hexagonal aluminum nitride AlN [P63mc], cleavage along the (11-22) plane, wurtzite, non-planar (corrugated) fracture plane whose faces interpenetrate by 0.31 Å, Al outermost on one face, N on the other by r2SCAN (remark: this cut was chosen for its relaxed work, and a flat one may break fewer bonds; on a k-mesh that may miss the band edges) => calculated energy gap Eg with the separation across the cleavage plane rigidly increased by 0.15 Å 4.78 eV, calculated energy gap Eg with the separation across the cleavage plane rigidly increased by 0.3 Å 4.46 eV, calculated energy gap Eg with the separation across the cleavage plane rigidly increased by 0.45 Å 4.05 eV, calculated energy gap Eg with the separation across the cleavage plane rigidly increased by 0.6 Å 3.61 eV, calculated energy gap Eg with the separation across the cleavage plane rigidly increased by 0.64 Å 3.49 eV, calculated energy gap Eg with the separation across the cleavage plane rigidly increased by 0.8 Å 3.00 eV
BeO [P63mc], cleavage on the (0001) plane, wurtzite structure, cut between atomic planes 1.65 Å apart, with Be outermost on one side and O on the other by r2SCAN (remark: on a k-mesh that may miss the band edges) => calculated energy gap Eg with the separation across the cleavage plane rigidly increased by 1.4 Å 0.68 eV, calculated energy gap Eg with the separation across the cleavage plane rigidly increased by 1.9 Å 0.00 eV, calculated energy gap Eg with the separation across the cleavage plane rigidly increased by 2.6 Å 0.00 eV, calculated energy gap Eg with the separation across the cleavage plane rigidly increased by 3.6 Å 0.00 eV
InN [P63mc], wurtzite structure, in shear on (0001) along [1-100], other stresses relaxed by HSE06 on r2SCAN geometries (remark: on a coarse k-mesh that may miss the band edges) => Eg at σ_max(r2SCAN) 0.19 eV
cubic barium fluoride BaF2 [Fm-3m], CaF2-type, under pure shear stress on (111) along [11-2] by HSE06 on r2SCAN geometries (remark: past the first instability in r2SCAN; on a coarse k-mesh that may miss the band edges) => Eg at σ_max(r2SCAN) 7.27 eV
CeO2 [Fm-3m], fluorite-type structure, in tension along [100], other stresses relaxed by r2SCAN (remark: run without spin, though a magnetic state lies lower at the highest stress; on a k-mesh that may miss the band edges) => calculated bandgap under a tensile strain of 0% 2.16 eV, calculated bandgap under a tensile strain of 1% 2.13 eV, calculated bandgap under a tensile strain of 2.5% 2.08 eV, calculated bandgap under a tensile strain of 5% 2.00 eV
hexagonal SiC [P63mc], wurtzite, uniaxial tension along [2-1-10], all other stress components relaxed by r2SCAN (remark: on a k-mesh that may miss the band edges) => calculated bandgap under a tensile strain of 0% 2.65 eV, calculated bandgap under a tensile strain of 1% 2.65 eV, calculated bandgap under a tensile strain of 2.5% 2.62 eV, calculated bandgap under a tensile strain of 5% 2.06 eV, calculated bandgap under a tensile strain of 7.5% 1.56 eV, calculated bandgap under a tensile strain of 10% 1.12 eV
indium phosphide InP [F-43m], ordered substitutional alloy with As occupying 1/8 of the P sites, cell formula In8P7As, SG F-43m, charge 0, tensile axis [111], other σij = 0 by HSE06 on r2SCAN geometries (remark: on a coarse k-mesh that may miss the band edges) => band gap at the r2SCAN peak stress (highest occupied to lowest unoccupied level, zero if the solute adds carriers) 0.09 eV
rhombohedral aluminum oxide Al2O3 [R-3c], brittle cleavage on a (01-12) plane containing an interstitial hydrogen layer, corundum-type structure, 4.1 H per nm² or 1 per primitive cell of the plane, neutral cell, cut between atomic planes 1.35 Å apart, with O outermost on both sides, with H in the crystal before cleaving by r2SCAN (remark: on a k-mesh that may miss the band edges) => calculated bandgap with any defect states taken into account 3.00 eV
the Σ67 (337)[1-10] symmetric tilt grain boundary in rock-salt MgO by HSE06 (remark: from thin grains and few k-points, so it can be tenths of an eV off; the two grains' band edges are offset, which narrows the gap) => calculated band gap Eg 4.74 eV, highest occupied level relative to the bulk VBM 0.15 eV, lowest empty level relative to the bulk CBM -1.35 eV
cubic BP [F-43m], cleavage along the (110) plane, cleaved between atomic layers 1.60 Å apart, each surface terminated by both B and P by r2SCAN (remark: on a k-mesh that may miss the band edges) => calculated energy gap Eg with the separation across the cleavage plane rigidly increased by 1.4 Å 0.32 eV, calculated energy gap Eg with the separation across the cleavage plane rigidly increased by 1.9 Å 0.29 eV, calculated energy gap Eg with the separation across the cleavage plane rigidly increased by 2.6 Å 0.35 eV, calculated energy gap Eg with the separation across the cleavage plane rigidly increased by 3.6 Å 0.34 eV
In2O3 [Ia-3], bixbyite-type structure, in shear on (011) along [100], other stresses relaxed by r2SCAN (remark: on a k-mesh that may miss the band edges) => calculated band-gap energy under 17.5% shear deformation 1.36 eV, calculated band-gap energy under 21% shear deformation 1.27 eV, calculated band-gap energy under 22.8% shear deformation 1.23 eV, calculated band-gap energy under 24.5% shear deformation 1.18 eV, calculated band-gap energy under 28% shear deformation 1.12 eV
CaO [Fm-3m], in shear on (001) along [110], other stresses relaxed by HSE06 on r2SCAN geometries (remark: on a coarse k-mesh that may miss the band edges) => Eg at σ_max(r2SCAN) 4.66 eV